Calculated properties

DFT (r2SCAN) run on amorphous InGaZnO_x (In/Ga/Zn molar ratio 4/2/3), O atom (bonded to 2 In and 1 Zn; 3.14 Å from the defect) at an O vacancy holding one H (charge -1; as H on metal; the missing O was bonded to 1 In, 1 Ga and 1 Zn; nearest metals Ga at 1.4 Å, In at 1.8 Å, Zn at 2.2 Å, In at 3.2 Å and Zn at 3.3 Å) (remark: such values missed their lab check; a learned potential made the glass; it may ionize in a larger cell; metals trap two of the electrons, and in HSE06 such forms are almost never as stable as charge +1) finished: quadrupole coupling C_Q of ¹⁷O = 4.82 MHz, field-gradient asymmetry η = 0.63
rev-vdW-DF2//r²SCAN+rVV10 run on amorphous HfO2 film surface with an areal OH density of 6.7/nm², reaction OH* + ethanedithiol → C2H5S2* + H2O (ethanedithiol = 1,2-ethanedithiol), 1.19 nm² supercell (remark: r2SCAN+rVV10 missed its lab check on barriers; a lower path may exist; one patch of a glass that a learned potential made) finished: activation barrier (from the adsorbed state) = 0.53 eV, transition-state energy (relative to the separated reactants) = -0.55 eV
HSE06 on r²SCAN geometries run on amorphous InGaZnO_x (In/Ga/Zn molar ratio 2/1/3), O atom (bonded to 1 In and 3 Zn; 3.57 Å from the defect) at interstitial H (charge -1; as a hydroxyl; nearest metals Zn at 2.3 Å, Zn at 2.4 Å, Zn at 2.5 Å, In at 2.5 Å and Zn at 2.7 Å) (remark: such values missed their lab check; a learned potential made the glass; it may ionize in a larger cell; metals trap two of the electrons, and in HSE06 such forms are almost never as stable as charge +1; includes a lasting rearrangement of the glass) finished: quadrupole coupling C_Q of ¹⁷O = -3.07 MHz
ωB97M-V//ωB97X-D3(BJ) run on the gas-phase dissociation InMe3(NH3)⁺ → InMe2(NH3) + CH3⁺ (remark: not checked against measurements) finished: dissociation energy at 0 K = 5.11 eV
DFT (r2SCAN) run on purple plague (space group Fm-3m), shear displacement of 1/2[1-10] across the (111) slip plane, cut between adjacent atomic planes with a spacing of 1.74 Å finished: slip vector length = 4.251 Å
ωB97X-D3(BJ) run on intermediate of the gas-phase reaction Zr(N(CH3)2)4 + cyclo[OSiH2OSiH2] → Zr(OSiH2OSiH2N(CH3)2)(N(CH3)2)3, singlet, with both the old and the new bonds; second reactant: a molecular model of a siloxane ring of two Si; surface modeled: silica finished: entropy at 298 K and 1 bar relative to the separated reactants = -195.4 J/(mol K), total Hirshfeld charge on the first reactant's atoms = 0.19 e
scalar-relativistic ωB97M-V run on isolated H⁰–Y⁰ atom pair, lowest potential curve found, separated-atom asymptote set to zero (remark: not checked against measurements) finished: interaction energy (0.05 Å apart) = 7493.2 eV, interaction energy (0.07 Å apart) = 4695.4 eV, interaction energy (0.1 Å apart) = 2756.8 eV, interaction energy (0.125 Å apart) = 1920.0 eV, interaction energy (0.15 Å apart) = 1396.0 eV, interaction energy (0.2 Å apart) = 808.2 eV
ωB97X-D3(BJ) run on exit-channel complex of the gas-phase Co(CH2CHCH2)(CO)3 + SiH2Cl2 → Co(SiHCl2)(CO)3 + CH3CHCH2 silylation, multiplicity: singlet finished: H-C distance (bond that the reaction forms) = 1.10 Å, H-C Mayer bond order (bond that the reaction forms) = 0.96
rev-vdW-DF2//r²SCAN+rVV10 run on otherwise H-covered Ge(001)-2×1, reaction Cl* + H* → HCl(g) (recombinative desorption; both atoms leave one Ge atom) with both atoms from the first of two neighbouring top atoms that aren't dimerised (GeH-Cl and SnH-H), 2.56 nm² cell (remark: not checked against measurements) finished: reaction energy (to the separated products) = 0.95 eV, reaction energy (to the adsorbed products, before desorption) = 0.78 eV, desorption energy of the gaseous product = 0.17 eV
r²SCAN+rVV10 with HSE06 band edges + a hydrogenic model with r²SCAN's band mass run on rhombohedral germanium telluride, interstitial C (remark: a lower state may be missing; spin-orbit coupling matters here, and is left out; this method missed its lab check) finished: transition level above valence band (0/-1) = 0.00 eV, transition level below conduction band (0/-1) = 0.72 eV, transition level above valence band (-1/-2) = 0.00 eV, transition level below conduction band (-1/-2) = 0.72 eV
HISS run on F on O's site in amorphous In-Ga-Zn oxide (In:Ga:Zn = 2:1:2), Fermi level at the conduction band minimum, against ½F2 and ½O2 (remark: a learned potential made the glass; not checked against measurements; some sites trap no further electrons) finished: standard deviation over sites of the formation energy (charge +1) = 0.39 eV
DFT (LDA) run on polar orthorhombic (Pca21) ZrO2, (111) film at +1% biaxial strain, uniform polarization reversal through the tetragonal structure (remark: not checked against measurements) finished: switching barrier = 36.3 meV per formula unit, spontaneous polarization (half the charge switched along c) = 54.1 μC/cm²
DFT (r2SCAN) run on N on O's site in a stack of amorphous SiO2 between TaN(001) electrodes with 4.0 more O per nm², 2.3 Å from the electrode's outer plane at interface 1, at a site bonded to 1 Si + 1 Ta, 8.0×10¹³ per cm² (remark: one site in one model; not checked against measurements) finished: formation energy at the electrode's Fermi level (against N2 molecules and O2 molecules) = 2.79 eV
DD-PBE0 run on F on O's site in amorphous Ga-Zn oxide (Ga:Zn = 1:5), at an O site originally bonded to Ga at 1.80 Å, Zn at 1.89 Å, Zn at 1.98 Å (remark: a learned potential made the glass; not checked against measurements; one site in one model; the ion has left its site, so it's more like an interstitial near a neutral vacancy) finished: transition level below conduction band (+1/-1) = -0.36 eV
r²SCAN-D4/SMD//B3LYP-D4 with no outer waters run on change from [Ti(OH)4(H2O)2] (distorted octahedron, spin multiplicity 1) to [Ti(OH)4(H2O)] (trigonal bipyramid, spin multiplicity 1) in aqueous medium, balanced with H2O(l) (remark: not checked against measurements) finished: standard Gibbs energy change at 25 °C = -11.7 kJ/mol
DFT (r2SCAN) run on Si3Ge (P-4m2) with Sn on 1.56% of the Ge sites (1.9×10²⁰ cm⁻³), ordered alloy, periodic array of neutral dopants, at the undoped r2SCAN lattice, no spin-orbit coupling (remark: not checked against measurements) finished: dopant scattering potential for electrons (rms matrix element times cell volume, between states 0.40 Å⁻¹ apart and 0.20 eV from the band edge) = 2 eV Å³